Sc2Hf4AsP in #38, SL with (m, n) = (1, 1) by r2SCAN meta-GGA → average distance from P to its 9 nearest neighbors 2.777 Å